{"formula": "unimolecular decomposition of CClBr2I(g) to CClBr2(g) and I(g)", "xc": "PBE0-D3(BJ)//ωB97X-D3(BJ)", "remark": "not checked against measurements", "0 K bond dissociation energy [eV]": 1.54}
{"formula": "unimolecular decomposition of WF5Cl(g) to WF4Cl(g) and F(g)", "xc": "r²SCAN-D4//ωB97X-D3(BJ)", "remark": "not checked against measurements", "0 K bond dissociation energy [eV]": 5.05}
{"formula": "the gas-phase dissociation GaMe2(NMe3) → GaMe2 + NMe3", "xc": "ωB97M-V//ωB97X-D3(BJ)", "remark": "not checked against measurements", "0 K bond dissociation energy [eV]": 0.72}
{"formula": "gas-phase dissociation Sn(vinyl)4 → Sn(vinyl)3 + C2H3", "xc": "PBE0-D3(BJ)//ωB97X-D3(BJ)", "remark": "not checked against measurements", "0 K bond dissociation energy [eV]": 3.13}
{"formula": "gas-phase dissociation Zr(NMe2)(OH)2 → Zr(NMe2)(OH) + OH", "xc": "ωB97M-V//ωB97X-D3(BJ)", "remark": "not checked against measurements; a ground state's spin is unsure; spin-contaminated", "0 K bond dissociation energy [eV]": 5.69}
{"formula": "gas-phase dissociation Ru(allyl)Br(CO)2 → RuBr(CO)2 + allyl", "xc": "r²SCAN-D4//ωB97X-D3(BJ)", "remark": "not checked against measurements", "0 K bond dissociation energy [eV]": 2.20}
{"formula": "gas-phase dissociation Si(CH2tBu)(OMe)3 → Si(CH2tBu)(OMe)2 + OCH3", "xc": "PBE0-D3(BJ)//ωB97X-D3(BJ)", "remark": "not checked against measurements", "0 K bond dissociation energy [eV]": 4.93}
{"formula": "the gas-phase dissociation MoCp2F2 → MoCpF2 + Cp", "xc": "PBE0-D3(BJ)//ωB97X-D3(BJ)", "remark": "not checked against measurements; a ground state's spin is unsure", "0 K bond dissociation energy [eV]": 2.39}
{"formula": "unimolecular decomposition of InF2Cl(g) to InFCl(g) and F(g)", "xc": "ωB97M-V//ωB97X-D3(BJ)", "remark": "not checked against measurements", "0 K bond dissociation energy [eV]": 4.43}
{"formula": "unimolecular decomposition of SiH3(NCO)(g) to SiH2(NCO)(g) and H(g)", "xc": "ωB97M-V//ωB97X-D3(BJ)", "remark": "not checked against measurements", "0 K bond dissociation energy [eV]": 3.93}
{"formula": "unimolecular decomposition of ReO3F(g) to ReO2F(g) and O(g)", "xc": "r²SCAN-D4//ωB97X-D3(BJ)", "remark": "not checked against measurements", "0 K bond dissociation energy [eV]": 6.40}
{"formula": "unimolecular decomposition of TaF3Cl(g) to TaF3(g) and Cl(g)", "xc": "ωB97M-V//ωB97X-D3(BJ)", "remark": "not checked against measurements", "0 K bond dissociation energy [eV]": 4.07}